Computed values

crystal  system  method  remark  normal kinetic energy of the departing fragment at 19.3 fs [eV]  normal kinetic energy of the departing fragment at 40.3 fs [eV]  normal kinetic energy of the departing fragment at 66.97 fs [eV]  normal kinetic energy of the departing fragment at 98.47 fs [eV]  normal kinetic energy of the departing fragment at 137.47 fs [eV]  normal kinetic energy of the departing fragment at 183.97 fs [eV]
bare amorphous HfO$_{2}$ plus 5.0 HCl/nm²  recoil ejection of HfCl3 from the surface, outward-normal kick to the whole HfCl$_{3}$ group incl. shared ligands, 3 Hf-O and 2 Cl-Hf bonds to the surface, Hf 2.27 Å below the highest atom, 1.19 nm² cell, 0 K, one trajectory, 11.77 eV recoil, departing fragment = kicked atoms plus ligands that stayed on them, minus any that broke away  r2SCAN molecular dynamics  may be off, as the trajectory didn't conserve energy well; a learned potential made the glass  9.66  6.64  4.25  2.99  1.89  1.36